DFT results

[r2SCAN] orthorhombic Mg₃HgS₄ (space group Pmn2₁, No. 31): highest linear electro-optical (Pockels) coefficient = 2.29 pm/V, largest EO figure of merit n³r = 22.3 pm/V, maximum electro-optic figure of merit n³r/ε (ε along the field) = 2.56 pm/V
[r2SCAN] 57R-SiC: highest linear electro-optical (Pockels) coefficient = 0.29 pm/V, largest EO figure of merit n³r = 4.92 pm/V, maximum electro-optic figure of merit n³r/ε (ε along the field) = 0.50 pm/V
[r2SCAN] ZnGaAlSe4 (space group I-4): highest linear electro-optical (Pockels) coefficient = 3.17 pm/V, largest EO figure of merit n³r = 48.3 pm/V, maximum electro-optic figure of merit n³r/ε (ε along the field) = 5.39 pm/V
[r2SCAN] tetragonal ZnInAlS₄ (space group I4̄, No. 82): highest linear electro-optical (Pockels) coefficient = 2.61 pm/V, largest EO figure of merit n³r = 30.2 pm/V, maximum electro-optic figure of merit n³r/ε (ε along the field) = 3.60 pm/V
[r2SCAN] tetragonal BPSe₄ (space group I4̄, No. 82): highest linear electro-optical (Pockels) coefficient = 5.38 pm/V, largest EO figure of merit n³r = 100 pm/V, maximum electro-optic figure of merit n³r/ε (ε along the field) = 11.8 pm/V
[r2SCAN and r2SCAN+rVV10] AgMg2AlSe4 (space group I-42m): highest linear electro-optical (Pockels) coefficient = 1.06 pm/V, largest EO figure of merit n³r = 12.1 pm/V, maximum electro-optic figure of merit n³r/ε (ε along the field) = 1.66 pm/V
[r2SCAN] tetragonal La₂MgO₂Se₂ (space group P4̄m2, No. 115): highest linear electro-optical (Pockels) coefficient = 0.12 pm/V, largest EO figure of merit n³r = 1.40 pm/V, maximum electro-optic figure of merit n³r/ε (ε along the field) = 0.08 pm/V
[r2SCAN and r2SCAN+rVV10] hexagonal Mo₃Se₂S₄ (space group P6̄m2, No. 187): highest linear electro-optical (Pockels) coefficient = 0.16 pm/V, largest EO figure of merit n³r = 9.21 pm/V, maximum electro-optic figure of merit n³r/ε (ε along the field) = 0.64 pm/V
[r2SCAN and r2SCAN+rVV10] orthorhombic InAlSeS₂ (space group Cmc2₁, No. 36): highest linear electro-optical (Pockels) coefficient = 2.40 pm/V, largest EO figure of merit n³r = 28.5 pm/V, maximum electro-optic figure of merit n³r/ε (ε along the field) = 2.35 pm/V
[r2SCAN] orthorhombic Mg₂(PO₄)Cl (space group Pna2₁, No. 33): highest linear electro-optical (Pockels) coefficient = 0.66 pm/V, largest EO figure of merit n³r = 2.85 pm/V, maximum electro-optic figure of merit n³r/ε (ε along the field) = 0.40 pm/V
[r2SCAN] chalcopyrite AgInS₂ (space group I4̄2d, No. 122): highest linear electro-optical (Pockels) coefficient = 4.04 pm/V, largest EO figure of merit n³r = 69.0 pm/V, maximum electro-optic figure of merit n³r/ε (ε along the field) = 7.12 pm/V
[r2SCAN] orthorhombic Cs₂LiVO₄ (space group Cmc2₁, No. 36): highest linear electro-optical (Pockels) coefficient = 3.67 pm/V, largest EO figure of merit n³r = 18.8 pm/V, maximum electro-optic figure of merit n³r/ε (ε along the field) = 2.49 pm/V
[r2SCAN] hexagonal KLiBeF₄ (space group P6₃, No. 173): highest linear electro-optical (Pockels) coefficient = 0.66 pm/V, largest EO figure of merit n³r = 1.60 pm/V, maximum electro-optic figure of merit n³r/ε (ε along the field) = 0.33 pm/V
[r2SCAN and r2SCAN+rVV10] orthorhombic ScAlTe₃ (space group Ama2, No. 40): highest linear electro-optical (Pockels) coefficient = 2.58 pm/V, largest EO figure of merit n³r = 66.8 pm/V, maximum electro-optic figure of merit n³r/ε (ε along the field) = 4.80 pm/V
[r2SCAN and r2SCAN+rVV10] monoclinic Si₂SeS₃ (space group Cm, No. 8): highest linear electro-optical (Pockels) coefficient = 0.44 pm/V, largest EO figure of merit n³r = 2.93 pm/V, maximum electro-optic figure of merit n³r/ε (ε along the field) = 0.74 pm/V
[r2SCAN] tetragonal LiNH₂: highest linear electro-optical (Pockels) coefficient = 0.83 pm/V, largest EO figure of merit n³r = 3.47 pm/V, maximum electro-optic figure of merit n³r/ε (ε along the field) = 0.58 pm/V
[r2SCAN] SrLaMgTaO6 (space group Pc): highest linear electro-optical (Pockels) coefficient = 5.55 pm/V, largest EO figure of merit n³r = 46.7 pm/V, maximum electro-optic figure of merit n³r/ε (ε along the field) = 1.85 pm/V
[r2SCAN] monoclinic MgBe₂Se₃ (space group Cc, No. 9): highest linear electro-optical (Pockels) coefficient = 0.76 pm/V, largest EO figure of merit n³r = 8.85 pm/V, maximum electro-optic figure of merit n³r/ε (ε along the field) = 1.13 pm/V
[r2SCAN] Bi3(Se2O5)(SeO3)3F (space group P21): highest linear electro-optical (Pockels) coefficient = 2.41 pm/V, largest EO figure of merit n³r = 18.7 pm/V, maximum electro-optic figure of merit n³r/ε (ε along the field) = 1.19 pm/V
[r2SCAN] tetragonal SrLaAlO₄ (space group I4mm, No. 107): highest linear electro-optical (Pockels) coefficient = 4.26 pm/V, largest EO figure of merit n³r = 34.8 pm/V, maximum electro-optic figure of merit n³r/ε (ε along the field) = 1.91 pm/V
[r2SCAN] KReO4 (space group I41/a): highest linear electro-optical (Pockels) coefficient = 0.00 pm/V, largest EO figure of merit n³r = 0.00 pm/V, maximum electro-optic figure of merit n³r/ε (ε along the field) = 0.00 pm/V
[r2SCAN and r2SCAN+rVV10] orthorhombic HgBeTe₂ (space group Pna2₁, No. 33): highest linear electro-optical (Pockels) coefficient = 8.03 pm/V, largest EO figure of merit n³r = 232 pm/V, maximum electro-optic figure of merit n³r/ε (ε along the field) = 16.3 pm/V
[r2SCAN] YScV2O8 (space group I-4m2): highest linear electro-optical (Pockels) coefficient = 4.20 pm/V, largest EO figure of merit n³r = 33.9 pm/V, maximum electro-optic figure of merit n³r/ε (ε along the field) = 1.63 pm/V
[r2SCAN] benitoite-type KCaP₃O₉: highest linear electro-optical (Pockels) coefficient = 0.27 pm/V, largest EO figure of merit n³r = 0.93 pm/V, maximum electro-optic figure of merit n³r/ε (ε along the field) = 0.18 pm/V
[r2SCAN] hexagonal BaZrGe₃O₉ (space group P6̄c2, No. 188): highest linear electro-optical (Pockels) coefficient = 0.95 pm/V, largest EO figure of merit n³r = 5.14 pm/V, maximum electro-optic figure of merit n³r/ε (ε along the field) = 0.53 pm/V
[r2SCAN and r2SCAN+rVV10] MoTe2 (space group P-6m2): highest linear electro-optical (Pockels) coefficient = 0.06 pm/V, largest EO figure of merit n³r = 4.37 pm/V, maximum electro-optic figure of merit n³r/ε (ε along the field) = 0.23 pm/V
[r2SCAN] monoclinic InGa₂N₃ (space group Cc, No. 9): highest linear electro-optical (Pockels) coefficient = 1.51 pm/V, largest EO figure of merit n³r = 24.1 pm/V, maximum electro-optic figure of merit n³r/ε (ε along the field) = 2.12 pm/V
[r2SCAN and r2SCAN+rVV10] Sr2MgSbAs (space group Cmc21): highest linear electro-optical (Pockels) coefficient = 1.64 pm/V, largest EO figure of merit n³r = 37.8 pm/V, maximum electro-optic figure of merit n³r/ε (ε along the field) = 2.71 pm/V
[r2SCAN and r2SCAN+rVV10] gamma-Sr₂GeSe₄: highest linear electro-optical (Pockels) coefficient = 4.58 pm/V, largest EO figure of merit n³r = 59.3 pm/V, maximum electro-optic figure of merit n³r/ε (ε along the field) = 5.41 pm/V
[r2SCAN] monoclinic Cu₂CdSiSe₂S₂ (space group C2, No. 5): highest linear electro-optical (Pockels) coefficient = 2.42 pm/V, largest EO figure of merit n³r = 51.3 pm/V, maximum electro-optic figure of merit n³r/ε (ε along the field) = 4.88 pm/V
[r2SCAN and r2SCAN+rVV10] tetragonal MgBeSn₂As₄ (space group I4̄, No. 82): highest linear electro-optical (Pockels) coefficient = 2.36 pm/V, largest EO figure of merit n³r = 85.8 pm/V, maximum electro-optic figure of merit n³r/ε (ε along the field) = 6.53 pm/V
[r2SCAN] YBO2Te (space group Cmc21): highest linear electro-optical (Pockels) coefficient = 0.75 pm/V, largest EO figure of merit n³r = 8.93 pm/V, maximum electro-optic figure of merit n³r/ε (ε along the field) = 0.71 pm/V